Computed values

alpha-cristobalite SiO₂ (101) surface carrying 4.9 × 10¹⁴ single silanols/cm², band of the rock of CH3 bonded to N (mixed with the antisymmetric N-C stretch of CH3 bonded to N; the 3rd highest in wavenumber of 3 such; 6 modes per cell) at the reacting site after the step Mg-O-H* + Hf(NMe2)4 → Mg-O-Hf(NMe2)3* + HNMe2 (earlier: MgCp2 binds at O-H and loses Cp as CpH, then H2O replaces the grafted group's Cp with OH, releasing CpH), cell area 1.6 nm² | rev-vdW-DF2 (remark: not checked against measurements; the product may have lower forms) | infrared intensity (per cell, field normal to the surface) 6.3 km/mol
(110)-oriented silicon with hydrogen surface termination outside the reaction site, band of the umbrella of CH3 bonded to Si (one mode per cell) at the reacting site after the step SiH3CH3(g) → SiH2CH3* + H* (at two bonded surface atoms (bare Ge and bare Ge)), cell area 1.3 nm² | PBEsol (remark: not checked against measurements; the product may have lower forms) | infrared intensity (per cell, field normal to the surface) 4.2 km/mol
pristine Ru(0001) slab, band of the skeletal bend at Ru bonded to C and 9 Ru (mixed with the skeletal bend at CH2 bonded to C and three Ru; antisymmetric Ru-C stretch of CH2 bonded to C and three Ru; one mode per cell) at the reacting site before the step ZnEt* → Zn* + Et* (earlier: ZnEt2 dissociates at its bond to Et), cell area 1.0 nm² | PBEsol (remark: not checked against measurements) | infrared intensity (per cell, field normal to the surface) 0.0 km/mol